[PBEsol] tetragonal Cr4NiGaS8 (I-4m2), Se substitutional on S (Se_{S}) (next to 3 Cr and 1 Ni), 1 in 16: energy of substitution = 0.52 eV